First-principles data

PBEsol run on YScTa2O8 (space group P2) (remark: doubtful) finished: direction-averaged hole mass m_h (harmonic mean) = 2.671 m₀
PET-OMat-S (machine-learned potential) run on Mo3IrCuAl3 (space group P3m1), neutral Ir-on-Cu antisite, 32-atom cell, from the pure elements finished: formation energy = -2.09 eV